First-principles data

According to SevenNet-l3i5 (machine-learned potential), triclinic MgCdZn₂O₄ [No. 1] (ordering with P1 symmetry, 60% of pairs unlike) has a formation energy per atom of -1.61 eV per atom.